{"formula": "Pt2Ru3La8", "sg": "P-1", "case": "neutral Pt-on-La antisite defect (Pt_La) (next to 2 Pt and 2 Ru), 26 atoms/cell", "xc": "optB88-vdW", "density of states within about 0.4 eV of the Fermi energy [states/eV per atom]": 0.740}
{"formula": "NbRb2Cl6", "sg": "Fm-3m", "case": "Br incorporated on the Cl sublattice (Br_Cl), 1-in-24 replacement", "xc": "r2SCAN+SOC", "density of states within about 0.4 eV of the Fermi energy [states/eV per atom]": 0.784}
{"formula": "In2AuPd8", "sg": "Immm", "xc": "HSE06 hybrid DFT", "density of states within about 0.4 eV of the Fermi energy [states/eV per atom]": 0.309}
{"formula": "CrCo7", "sg": "Fm-3m", "case": "neutral Co vacancy (next to 10 Co and 2 Cr), 32-atom cell", "xc": "r2SCAN meta-GGA", "density of states within about 0.4 eV of the Fermi energy [states/eV per atom]": 0.923, "DOS spin polarization near EF [%]": -10.58, "net spin magnetisation per cell [μ_B]": 53.12, "maximum atom-resolved spin moment [μ_B]": 2.159}
{"formula": "SnPd5P", "sg": "P4/mmm", "case": "Ge incorporated on the Sn sublattice (Ge_Sn), 1-in-4 replacement", "xc": "DFT-LDA", "density of states within about 0.4 eV of the Fermi energy [states/eV per atom]": 0.413}
{"formula": "NpAl2", "sg": "Fd-3m", "case": "Ta substituting for Np, 1 in 8", "xc": "PBEsol+SOC", "density of states within about 0.4 eV of the Fermi energy [states/eV per atom]": 1.619, "net spin magnetisation per cell [μ_B]": 24.92, "maximum atom-resolved spin moment [μ_B]": 3.297, "maximum absolute site-resolved orbital moment m_orb [μ_B]": 2.796}
{"formula": "SnNb5Ge2", "sg": "Fmmm", "case": "W incorporated on the Nb sublattice (W_Nb) (site 2 of 3), 1-in-20 replacement", "xc": "rev-vdW-DF2", "density of states within about 0.4 eV of the Fermi energy [states/eV per atom]": 0.496}
{"formula": "Ni9La2Si", "sg": "Cmmm", "xc": "HSE06 hybrid DFT", "density of states within about 0.4 eV of the Fermi energy [states/eV per atom]": 0.505}